First-principles data

Compound; Space group; System; Functional; Remark; Result
Ca5Zn3; Fmmm; Ag substituting for Zn (site 2 of 3), 1 in 12; PET-OMat-S (machine-learned potential); -; substitution energy E_sub -0.2 eV
Pd6Cu2B; Fm-3m, no. 225; nickel incorporated on the palladium sublattice, site fraction 1/24; r2SCAN; doubtful; electronic density of states near the Fermi level (within about 0.4 eV) 0.587 states/eV per atom